{"formula": "In5 Li1 S4 Se4", "sg": "#216", "xc": "r2SCAN+rVV10", "net magnetic moment μ [μB per atom]": 0.00}
{"formula": "Cl4 Cu1 Ga1", "sg": "#112", "xc": "HSE06", "net magnetic moment μ [μB per atom]": 0.00}
{"formula": "Co9 Fe2 Ru1", "sg": "#164", "xc": "r²SCAN", "net magnetic moment μ [μB per atom]": 1.97}
{"formula": "V2CN", "sg": "R-3m", "xc": "r²SCAN", "net magnetic moment μ [μB per atom]": 0.00}
{"formula": "KHfO3", "sg": "Pm-3m", "xc": "r²SCAN", "net magnetic moment μ [μB per atom]": 0.20}
{"formula": "BeGa2SiN4", "sg": "I-4", "xc": "PBEsol", "net magnetic moment μ [μB per atom]": 0.00}
{"formula": "Ag2 Nb1 Rb1 S4", "sg": "#23", "xc": "r²SCAN", "net magnetic moment μ [μB per atom]": 0.00}
{"formula": "Mg2 O3 Zn1", "sg": "#164", "xc": "r2SCAN+rVV10", "net magnetic moment μ [μB per atom]": 0.00}